Calculations on ZnCu2SiS2Te2 (Fmm2) with DFT (PBEsol) yield a photon energy at which the absorption coefficient reaches 10 μm⁻¹ of 1.849 eV, a reflectivity at 589 nm of 33.06 %, a n(589 nm) of 3.536, an absorption index k at 589 nm of 0.744, a n(193 nm) of 1.939 and an absorption index k at 193 nm of 2.232.